- Mo(110) (clean surface), reaction [C5H4N]* + Ru(tmm)(CO)3 → [C5H4N]Ru(tmm)(CO)2* + CO (Ru(tmm)(CO)3 = tricarbonyl(trimethylenemethane)ruthenium) at a full inhibitor layer of pyridine (bound by pyridine → C5H4N* + ½ H2; 4.6 per nm²), surface cell area 1.54 nm², p = 10 Pa: transition-state theory on optB88-vdW//r2SCAN+rVV10 (remark: not checked against measurements; from a constrained structure, not a true saddle; the final products' energy is unknown; with estimated vibrations) log10 of the net rate per site in s⁻¹, ignoring competing reactions (150 °C) -52.4, log10 of the net rate per site in s⁻¹, ignoring competing reactions (250 °C) -43.0, log10 of the net rate per site in s⁻¹, ignoring competing reactions (350 °C) -36.5
- a-TiO2 slab with 4.1 surface OH per nm², reaction C6H6N* + H2 → aniline + H* at a full inhibitor layer of aniline (bound by aniline + OH* → C6H6N* + H2O; 2.7 per nm²), surface cell area 1.46 nm², p = 10 Pa: transition-state theory on rev-vdW-DF2//r2SCAN+rVV10 (remark: r2SCAN+rVV10 missed its lab check on layers' densities and losses; one patch of a glass that a learned potential made) log10 of the net rate per site in s⁻¹, ignoring competing reactions (150 °C) -10.6, log10 of the net rate per site in s⁻¹, ignoring competing reactions (250 °C) -8.1, log10 of the net rate per site in s⁻¹, ignoring competing reactions (350 °C) -6.4, log10 of the net rate per site in s⁻¹, ignoring competing reactions (450 °C) -5.2
- hydroxylated m-ZrO2(-111), bridging OH coverage 4.5 nm⁻², reaction [C6H5N]H* + HfCl4 → [C6H5N]HfCl3* + HCl at a full inhibitor layer of aniline (bound by aniline + OH* → C6H6N* + H2O; 2.3 per nm²), surface cell area 1.33 nm², p = 10 Pa: transition-state theory on HSE06-D3(BJ)//r2SCAN+rVV10 (remark: not checked against measurements; a higher saddle may lie on the way; from a constrained structure, not a true saddle; the true top may be higher; with estimated vibrations) log10 of the net rate per site in s⁻¹, ignoring competing reactions (150 °C) -0.4, log10 of the net rate per site in s⁻¹, ignoring competing reactions (250 °C) 2.1, log10 of the net rate per site in s⁻¹, ignoring competing reactions (350 °C) 3.7
- amorphous HfO2 with 6.7 OH per nm², reaction O-H* + Hf(MeCp)2Me2 → O-Hf(MeCp)Me2* + MeCpH (Hf(MeCp)2Me2 = dimethylbis(methylcyclopentadienyl)hafnium) at a full inhibitor layer of aniline (bound by aniline + OH* → C6H6N* + H2O; 4.2 per nm²), 1.19 nm² cell, gas at 10 Pa: transition-state theory on HSE06-D3(BJ)//r2SCAN+rVV10 (remark: not checked against measurements; crowded by its periodic images; from a constrained structure, not a true saddle; one patch of a glass that a learned potential made; the final products' energy is unknown; with estimated vibrations) log10 of the net rate per site in s⁻¹, ignoring competing reactions (150 °C) -74.2, log10 of the net rate per site in s⁻¹, ignoring competing reactions (250 °C) -60.5, log10 of the net rate per site in s⁻¹, ignoring competing reactions (350 °C) -51.2
- a-SiO2 slab with 4.1 surface OH per nm², reaction C4H12NSi* + NH3 → C4H14N2Si + H* at a full inhibitor layer of bis(dimethylamino)dimethylsilane (bound by SiMe2(NMe2)2 + H* → SiC4H12N* + C2H7N; 2.1 per nm²), surface cell area 1.45 nm², p = 10 Pa: transition-state theory on ωB97M-V//r2SCAN+rVV10 (remark: r2SCAN+rVV10 missed its lab check on layers' densities and losses; one patch of a glass that a learned potential made; the loss may only thin the layer; the slab has a lower form) log10 of the net rate per site in s⁻¹, ignoring competing reactions (150 °C) -11.2, log10 of the net rate per site in s⁻¹, ignoring competing reactions (250 °C) -9.0, log10 of the net rate per site in s⁻¹, ignoring competing reactions (350 °C) -7.5, log10 of the net rate per site in s⁻¹, ignoring competing reactions (450 °C) -6.5
- Co(0001) (clean surface), reaction MoO2Cl2 → MoO2Cl* + Cl* at a full inhibitor layer of aniline (bound by aniline → C6H6N* + ½ H2; 2.0 per nm²), less one molecule per cell,, surface cell area 1.47 nm², p = 10 Pa: transition-state theory on r2SCAN+rVV10 (remark: not checked against measurements; from a constrained structure, not a true saddle; the product can fall back, so it assumes a further step that takes 1 s; with estimated vibrations) log10 of the net rate per site in s⁻¹, ignoring competing reactions (250 °C) 1.6, log10 of the net rate per site in s⁻¹, ignoring competing reactions (400 °C) 1.3, log10 of the net rate per site in s⁻¹, ignoring competing reactions (550 °C) 1.0
- pristine TiN(100), reaction Ru(EtCp)2 → C14H17Ru* + H* (by C-H scission, on the surface's metal atoms; Ru(EtCp)2 = bis(ethylcyclopentadienyl)ruthenium) at a full inhibitor layer of 1,2,4-triazole (bound by triazole → C2H2N3* + ½ H2; 5.6 per nm²), surface cell area 1.78 nm², p = 10 Pa: transition-state theory on rev-vdW-DF2//r2SCAN+rVV10 (remark: not checked against measurements; from a constrained structure, not a true saddle; the final products' energy is unknown; with estimated vibrations) log10 of the net rate per site in s⁻¹, ignoring competing reactions (150 °C) -33.8, log10 of the net rate per site in s⁻¹, ignoring competing reactions (250 °C) -27.5, log10 of the net rate per site in s⁻¹, ignoring competing reactions (350 °C) -23.2
- amorphous Si3N4 with 4.3 NH2 and 4.3 NH per nm², reaction N-H* + MoCl5 → N-MoCl4* + HCl at a full inhibitor layer of pivalic acid (bound by tBuCOOH + NH2* → C5H9O2* + NH3; 3.4 per nm²), 1.16 nm² cell, gas at 10 Pa: transition-state theory on optB88-vdW//r2SCAN+rVV10 (remark: not checked against measurements; from a constrained structure, not a true saddle; its edge-sharing tetrahedra may be unusually reactive; one patch of a glass that a learned potential made; the final products' energy is unknown; the slab has a lower form; with estimated vibrations) log10 of the net rate per site in s⁻¹, ignoring competing reactions (250 °C) -51.4, log10 of the net rate per site in s⁻¹, ignoring competing reactions (400 °C) -40.4, log10 of the net rate per site in s⁻¹, ignoring competing reactions (550 °C) -33.4